Simulation summary

tetragonal Mg14ZnCoO16 in P4/mmm by r2SCAN+U => rms displacement at 298 K (Mg, c) 0.064 Å, rms displacement at 298 K (Mg, perpendicular to c) 0.063 Å, rms displacement at 298 K (Zn, c) 0.065 Å, rms displacement at 298 K (Zn, perpendicular to c) 0.067 Å, rms displacement at 298 K (Co, c) 0.059 Å, rms displacement at 298 K (Co, perpendicular to c) 0.060 Å
monoclinic Al2(Se2O5)(SeO3)2 in Pc by r²SCAN => rms displacement at 298 K (Al, a) 0.073 Å, rms displacement at 298 K (Al, b) 0.078 Å, rms displacement at 298 K (Al, c) 0.072 Å, rms displacement at 298 K (Se, a) 0.082 Å, rms displacement at 298 K (Se, b) 0.077 Å, rms displacement at 298 K (Se, c) 0.081 Å